Calculated properties

tetragonal Cu2SnSiAs4 (space group No. 121) / PBEsol / mean atomic volume: 21.7 Å³/atom
tetragonal ErMo5 (space group No. 123) / LDA (remark: doubtful: the run may have ended in a false, metastable or unconverged electronic or spin state) / N(E) within ~0.2 eV of EF: 3.519 states/eV per atom / largest local spin magnetic moment μ_spin: 0.000 μ_B
cubic Zr6GaSi (space group No. 200) / LDA / mean atomic volume: 19.3 Å³/atom
tetragonal sodium cadmium phosphate (NaCdPO4) (space group No. 82), +1.5% biaxial strain in the (100) plane / HLE16 / calculated smallest direct gap: 5.175 eV
orthorhombic Si4GeSn3 (space group No. 25) / r²SCAN / unit-cell edge length a: 4.170 Å / unit-cell edge length b: 8.249 Å / unit-cell edge length c: 5.930 Å / crystallographic density Dx: 4.405 g/cm³ / ⟨dNN⟩: 2.489 Å / shortest center-to-vertex distance in the Si coordination polyhedron: 2.423 Å
orthorhombic Al3PAsSb (space group No. 20), at 3 GPa / PET-OMat-S+D3(BJ) (machine-learned potential) / directionally averaged lattice thermal conductivity κL at 300 K: 24.11 W/(m K) / average κL at 300 K (isotopically pure): 24.39 W/(m K)
cubic TaMnCoAl (space group No. 216) / mBJ / conduction-band effective mass: 1.06 m₀
tetragonal Mg2Mn2SeTe3 (space group No. 115) / PET-OMat-S (machine-learned potential) (remark: not the ground state) / Hill-averaged shear modulus GH: 10.97 GPa / Young's modulus E in the Hill approximation: 30.06 GPa / elastic tensor component C11: 58.12 GPa / elastic tensor component C12: 23.57 GPa / elastic tensor component C13: 34.94 GPa / elastic tensor component C33: 44.08 GPa
triclinic CuGeF6 (space group No. 2), -1% biaxial strain in the (001) plane / sX-LDA / largest local spin magnetic moment μ_spin: 0.915 μ_B
orthorhombic GeSi4C (space group No. 44) / PET-OMat-S (machine-learned potential) / formation energy: 0.28 eV per atom
HfZrCoNi (space group Amm2), -1% biaxial strain in the (001) plane / r²SCAN (remark: without LO-TO splitting) / top zone-centre optical mode: 229 1/cm
InAl4P5 (space group R3m), at 1.5 GPa / r²SCAN / mean atomic volume: 21.2 Å³/atom
HgHfCl6 (space group R-3), +4.5% uniaxial strain along [0001], other dimensions held / PBEsol / lowest Γ-point phonon frequency excluding acoustic modes (imaginary reported as negative): 42.10 1/cm / average ε∞: 4.535 / isotropically averaged refractive index n(λ → ∞): 2.130 / ne − no: 0.105
LaYMo2N6 (space group Amm2) / LDA / calculated electronic band gap: 0.84 eV
tetragonal LaAu2Zn2 (space group No. 139) / vdW-DF-cx / formation energy: -0.50 eV per atom
cubic CoNi3Mn4 (space group No. 229) / PET-OMat-S (machine-learned potential) / polycrystalline transverse sound velocity: 2.920 km/s / ΘD (elastic): 422.8 K